First-principles data

We ran r2SCAN+DMFT on the frontier bands at 600 K on Cr2GeO6 (P42/mnm) (bands: r2scan, kelvin: 600) and found that its instantaneous local moment along one axis by DMFT on the frontier bands is 1.99 μB.
We ran DFT (r2SCAN) on FeMn4VC2 (#2) and found that its bulk modulus is 113 GPa.